Computed values

When K2MgO2 (space group Immm, No. 71) is calculated with DFT (PBEsol), the ρ is 2.493 g/cm3, the mean NN distance is 2.264 Å, the length of lattice vector a is 3.092 Å, the unit-cell parameter b is 5.255 Å, the c is 11.03 Å and the ⟨dNN⟩ (Mg site, 4-fold coordination) is 2.060 Å.
When RhRu2Al3 (space group P-3m1, No. 164) is calculated with DFT (PBE), the ρ is 7.912 g/cm3, the mean NN distance is 2.594 Å, the length of lattice vector a is 4.243 Å, the c is 5.196 Å and the ⟨dNN⟩ (Ru site, 8-fold coordination) is 2.597 Å.
When Sc2CoSiP4 (space group P-6m2, No. 187) is calculated with DFT (PBEsol), the ρ is 3.197 g/cm3, the mean NN distance is 2.335 Å, the length of lattice vector a is 3.822 Å, the c is 12.35 Å and the mean radius of the first coordination shell around the phosphorus site is 2.370 Å.
When GeBi4Te7 (space group P-3m1, No. 164) is calculated with rev-vdW-DF2, the ρ is 7.490 g/cm3, the mean NN distance is 3.081 Å, the length of lattice vector a is 4.389 Å, the c is 23.95 Å and the ⟨dNN⟩ (Bi site, 6-fold coordination) is 3.174 Å. Experiment gives it a density of 7.61 g/cm³ (hexagonal) and a = 4.352, c = 23.925 Å (hexagonal).
When Ni2Cu (space group I4/mmm, No. 139) is calculated with DFT (PBE), the ρ is 8.927 g/cm3, the mean NN distance is 2.475 Å, the length of lattice vector a is 2.507 Å, the c is 10.71 Å and the ⟨dNN⟩ (Ni site, 12-fold coordination) is 2.503 Å.
When HfGe2TaO8 (space group C222, No. 21) is calculated with DFT (PBE), the ρ is 6.761 g/cm3, the mean NN distance is 1.987 Å, the length of lattice vector a is 5.510 Å, the unit-cell parameter b is 10.24 Å, the c is 5.509 Å and the ⟨dNN⟩ (Ta site, 6-fold coordination) is 2.002 Å.
When NbReS4 (space group P-6m2, No. 187) is calculated with rev-vdW-DF2, the ρ is 6.155 g/cm3, the mean NN distance is 2.436 Å, the length of lattice vector a is 3.280 Å, the c is 11.80 Å and the ⟨dNN⟩ (Nb site, 6-fold coordination) is 2.467 Å.
We ran DFT (PBEsol) on Si3Sn (space group Cm) and found that its ρ is 4.323 g/cm3, its mean NN distance is 2.464 Å, its length of lattice vector a is 7.807 Å, its unit-cell parameter b is 5.190 Å, its c is 3.880 Å and its β (conventional cell) is 97.42 °.